isolated Al adatom on Al(111) with in-surface Mn at a concentration of 1/4 ML | DFT-PBEsol (remark: the same calculation in r2SCAN+rVV10 missed its lab check on metal adatoms; the added element's arrangement is assumed; one such structure, met by chance) | adsorption energy relative to the gas-phase atom after incorporation into or restructuring of the surface -4.142 eV
Au_i in a-SiCN:H ([H] = 39 at.%), midgap Fermi level | HSE06 on r2SCAN geometries (remark: not checked against measurements; the glass is a bond-switching model; no lower charge was tried) | stable charge state q -1 e
layer of atomic H on the N-terminated ε-TaN(10-11) surface, hydrogen coverage 9.5 nm⁻² | BEEF-vdW on rescaled rev-vdW-DF2 geometries (remark: the same calculation in rev-vdW-DF2 missed its lab check on pure metals) | average H binding energy per atom relative to gas-phase ½ H₂, negative when exothermic -0.57 eV
In₂O₃ (amorphous), O atom (bonded to 4 In; to 3 In without the defect; 2.45 Å from the defect) at an O vacancy holding one H (charge -1; as H on metal; the missing O was bonded to 3 In; nearest metals In at 1.7 Å, In at 1.9 Å, In at 2.2 Å, In at 3.3 Å and In at 3.7 Å) | DFT-r2SCAN (remark: such values missed their lab check; a learned potential made the glass; the structure isn't a minimum in HSE06; it may ionize in a larger cell; metals trap two of the electrons, and in HSE06 such forms are almost never as stable as charge +1) | ¹⁷O QCC (C_Q) 2.87 MHz | asymmetry ηQ of the quadrupole coupling tensor 0.51
Cu self-diffusion along the coincidence interface of Cu(111) with O-terminated α-Al2O3(0001), matched at 13:4 surface cells, rotated by 13.9°, Al2O3 strained by -4.2% and -4.2% | DFT-PBEsol (remark: the same calculation in r2SCAN missed its lab check; an idealized interface; may depend on the cell's width; not relaxed in its magnetic state) | activation energy Q for diffusion parallel to [-101], incl. any defect formation 1.19 eV | activation energy Q for diffusion parallel to [1-21], incl. any defect formation 1.19 eV | activation energy in the easiest direction minus the bulk value -0.88 eV
C-doped monoclinic HfO₂ (P21/c) with C on 1.56% of anion sites and charge-compensating vacancies on 1.56% of O sites, variable-cell relaxation to zero stress, Hf₃₂CO₆₂ supercell | r2SCAN+rVV10 (remark: not checked against measurements) | mean electronic dielectric constant 4.68
SiH3OCH3 adsorbed on Si-terminated ZrSi2(021) (axes c < a < b) | rev-vdW-DF2 | d(O–Si) in the adsorbate 1.87 Å | longest Si-H bond length in the adsorbate 1.65 Å
hydroxylated (-111) face of monoclinic-phase HfO₂ bearing 2.3 terminal and 2.3 bridging OH groups per square nanometer, O atom (in C10H14IrO4; bonded to C and Ir; one of 3 alike) of the adsorbed product of the step O-H* + Ir(acac)3 → O-Ir(acac)2* + Hacac, at a coverage of 0.76/nm² | PBEsol ΔSCF on r2SCAN+rVV10 geometries (remark: its lab check passed, but had no case like this; the product may have lower forms) | binding energy Eb of the oxygen 1s level with respect to the vacuum level of the surface without adsorbates (calibrated to one measured line) 537.32 eV | O 1s binding energy shift relative to the substrate peak 1.97 eV
the reaction Cu(CF3C(O)CC(CF3)O)(hfac)* → Cu(hfac)* + CF3C(O)CC(CF3)O* on Al/Cu-terminated θ-CuAl2(101), hfac: hexafluoroacetylacetonate | r2SCAN+rVV10//rev-vdW-DF2 (remark: the same calculation in rev-vdW-DF2 missed its lab check; the surface itself rearranges) | activation energy from the adsorbed reactant 0.32 eV
diamond cubic silicon, complex formed by C at a substitutional site and In at a substitutional site, spin-polarized, total moment 1 μB at charge state 0 and 0 μB at charge state -1 | HISS (remark: this method missed its lab check) | (0/1−) acceptor level above the valence band 0.18 eV | (0/1−) acceptor level below the conduction band 1.24 eV
WO₂* dissociation to WO* + O* over Si-precovered, Si-terminated tetragonal WSi₂(112) (16.9 adatoms/nm²), 1.24 nm² of surface per periodic cell | RPBE//rev-vdW-DF2 (remark: the surface itself rearranges; an adsorbed state may be short-lived; the layer has a lower arrangement that the search missed; the top lies below the separated reactants or products) | activation energy from the adsorbed reactant -0.01 eV
wurtzite gallium nitride, Ru dopant on a Ga site, charge +2, spin 1/2, about Cs symmetry, nucleus: Ga with 4 N at 1.92 to 2.05 Å, 3.24 Å from the atom with the most spin, mean of 2 alike | DD-PBE0 on HSE06 geometries (remark: the isotropic part lacks core polarization) | Fermi contact term for ⁶⁹Ga 31.3 MHz | ⁶⁹Ga anisotropic hyperfine parameter b (A∥ = a + 2b) 7.04 MHz